According to DFT-PBEsol, ordered HgSe$_{0.5}$Te$_{0.5}$ in #8 has an E$_f$ of -0.16 eV/atom. According to AM05, PbNi$_6$Cr in #123 (remark: doubtful: it includes the strain energy of another functional's geometry) has an E$_f$ of 0.11 eV/atom. At the LAK level, InAlTe2 in Cm (remark: doubtful: it includes the strain energy of another functional's geometry) shows an E$_f$ of -0.42 eV/atom. According to RPA@r2SCAN, Al$_4$As$_3$N in #221 has an E$_f$ of -0.06 eV/atom.